Calculated properties

With HSE06, we obtain for Li(In) in InAlP2 [#115] (remark: a further charge may be stable) a lowest stable charge state of -2 e.
With DD-r²SCAN, we obtain for Zr on Ga's site in zinc-blende GaP [F-43m] (net spin 1 μB at charge 0 and 2 μB at charge -1) (remark: such barriers missed their lab check, and real ones can be far lower) a classical electron capture barrier at charge 0 from the configuration coordinate diagram of 0.37 eV and a non-radiative electron-capture barrier by Marcus theory, starting from charge state 0 of 0.36 eV.
Calculations on a surface Ru atom (bonded to 4 H and 9 Ru, and to Si of the adsorbate; 0.3 Å above the adsorbate-free surface's top heavy atom; one of 2 alike) beside intact adsorbed SiH3(NEt2) on Ru(0001) slab with H adatoms in threefold fcc sites at full monolayer coverage (at a coverage of 0.99/nm²) with r²SCAN ΔSCF on r²SCAN+rVV10 geometries (remark: its lab check passed, but had no case like this) yield a Ru 3d5/2 core-level binding energy relative to EF (calibrated against one experimental peak) of 279.98 eV, a ΔEB(Ru 3d5/2) relative to the substrate line of -0.01 eV, a Ru 3d5/2 core-level shift excluding final-state screening, relative to the same line of the substrate of -0.14 eV and a final-state component of the Ru 3d5/2 CLS (referenced to the substrate line) of 0.13 eV.
With rev-vdW-DF2, we obtain for an ordered monolayer of the phosphonic acid C6H7O3P (R-PO(OH)2 → RPO3* + H2, R = phenyl) on clean RuAl(110) (areal density 3.19 nm⁻², 2-molecule supercell) (remark: this kind of calculation missed its lab check; r2SCAN+rVV10's magnetism here may be an artefact; such changes were mostly too negative; the molecules pull a cation off the surface, and may etch it) a work-function modification Δϕ due to the coating of -1.55 eV.
With PBEsol with a finer k-mesh on r²SCAN+rVV10 geometries, we obtain for a shorted capacitor of wurtzite Al0.67Sc0.33N (0001) on Pt(111) and under Nb-ended NbN(111) (8 cation planes thick, ordered alloy with zigzag chains of the rarer cation, fcc Pt and rock-salt NbN strained to fit the film, abrupt single-domain model, at the top electrode) (remark: the same calculation in r2SCAN+rVV10 missed its lab check; the top electrode is strained by up to 5.0%; a band edge is near the Fermi level in r2SCAN+rVV10, so carriers may spill into the film; includes any change in the interface's bonding) an n-type SBH difference between polarization states (away from minus toward the electrode) of 0.95 eV.
With PBEsol ΔSCF on r²SCAN+rVV10 geometries, we obtain for a C atom (in C5HF6O2; bonded to 3 F and C; one of 2 alike) of reacted hexafluoroacetylacetone (enol) (split into C5HF6O2 (on Zr) and H (on O)) on clean (-111) face of ZrO2 in the monoclinic phase (at a coverage of 0.75/nm²) (remark: not checked against measurements; other products may be lower) a core-level shift of C 1s with respect to the C bonded to 3 F and C in gaseous hexafluoroacetylacetone, averaged over 2 such atoms of -1.23 eV.
Calculations on an O vacancy holding one H (charge 0; as H on metal; the missing O was bonded to 3 Ga; nearest metals Ga at 1.9 Å, Ga at 2.1 Å, Ga at 2.1 Å, Ga at 3.1 Å and Ga at 3.6 Å) in amorphous Ga2O3 (a-Ga2O3) with r2SCAN (remark: not checked against measurements; a learned potential made the glass; this form is never the stable one in HSE06) yield a root-mean-square width of the entire electron spin resonance spectrum arising from indium, gallium and hydrogen hyperfine interactions of 170.0 mT, a standard deviation σ of the entire In, Ga and H hyperfine pattern in ESR after removing the nucleus with the largest contribution of 15.2 mT and a spin participation ratio (as a fraction of a cell of about 180 atoms) of 0.024.
Calculations on an O atom (bonded to H and C, and to Si of the surface; donating an H bond to O) of intact adsorbed hexafluoroacetylacetone (enol) on clean (0001) surface of β-Si3N4 (at a coverage of 0.67/nm²) with HSE06 ΔSCF on r²SCAN+rVV10 geometries (remark: its lab check passed, but had no case like this; the surface is metastable, as it has a lower form; at best metastable, as a reacted form is lower) yield a binding energy Eb of the oxygen 1s level with respect to the vacuum level of the surface without adsorbates (calibrated to one measured line) of 540.07 eV.
With rev-vdW-DF2, we obtain for the reaction NH3* + O* → NH2* + OH* on Al/Cu-terminated η2-CuAl(001) (axes b < c < a) a N–H distance in the transition state, breaking bond of 1.44 Å, a TS H···O distance (bond formation) of 1.14 Å, a magnitude of the imaginary vibrational wavenumber at the saddle point, slab kept rigid of 413 1/cm, a Bader charge on the adsorbate in the transition state (net) of -1.71 e and a ZPE correction to the forward barrier of -0.12 eV.
With HSE06 (partly with r²SCAN force constants) + T-matrix and Boltzmann transport, we obtain for interstitial Cl in zinc-blende GaAs [F-43m] (charge +1, no free-carrier scattering, 1e20 defects/cm³) (remark: the same calculation in r2SCAN missed its lab check on dopants that give free carriers; the defect's scattering is probably a little low; from a small supercell, whose images affect the defect strongly; rough, as an atom is too loosely held to be harmonic) a kL (T = 300 K, boundary scattering length 20 nm) of 5.61 W m-1 K-1, a kL (T = 300 K, boundary scattering length 100 nm) of 10.6 W m-1 K-1 and a kL (T = 300 K, boundary scattering length 1000 nm) of 17.1 W m-1 K-1.
Calculations on the band of the umbrella of CH3 bonded to Al (one mode per cell) at the reacting site after the step O-H* + AlMe3 → O-AlMe2* + CH4 on hydroxylated monoclinic HfO2(-111), with 2.3 terminal OH and 2.3 bridging OH per nm² (1.3 nm² cell) with PBEsol (remark: such values missed their lab check in r2SCAN+rVV10; the product may have lower forms) yield a harm. freq. of 1160 1/cm.
With rev-vdW-DF2, we obtain for the reaction Ta((CH3)3CN)(HN(CH3)2)(N(CH3)2)2N* → Ta((CH3)3CN)(N(CH3)2)2N* + HN(CH3)2* on N-terminated ε-TaN(10-11) (remark: this method missed its lab check) a forward barrier Ea,fwd, referenced to the adsorbed reactant of 0.39 eV.
Calculations on the near-interface indium dangling bond (backed by two arsenic atoms and one oxygen atom) in a stack of Al2O3 on indium-terminated InAs(001) (0.7 Å into the InAs from interface 2, the lower cation-terminated (001) face of InAs against Al2O3, total charge +1, reaction: In-H → bare In + H in a nearby bond) with r2SCAN (remark: one path at one site in one model; may include a change elsewhere in the stack; not checked against measurements) yield a back-reaction barrier, Eb,rev of 1.04 eV.
With PBEsol, we obtain for a single In adatom on Ta(100) (remark: the same calculation in r2SCAN+rVV10 missed its lab check on barriers) a lowest hopping diffusion barrier of 0.895 eV.
Calculations on vacancy-assisted zinc migration in RuTi [#221] (replacing ruthenium, with a ruthenium-site vacancy as its partner) with r2SCAN (remark: this method missed its lab check; an upper bound) yield an activation energy of diffusion at a fixed vacancy concentration of 4.17 eV.
Calculations on a near-interface V_C for SiO2 on polar-face 4H-SiC (model 3) (3.2 Å from interface 2 toward the 4H-SiC bulk, C face (000-1) of 4H-SiC in contact with SiO2, Si-coordinated site, CN = 4) with r2SCAN (remark: one site in one model; a metastable level in HSE06; a nearby site is lower; a lower state of another sort isn't counted; includes a wider rearrangement of the stack; involves a charge that breaks a bond of the interface's own; the same calculation in HSE06 missed its lab check) yield a Fermi level above the 4H-SiC VBM at which charge states +1 and 0 have equal formation energy of 0.90 eV.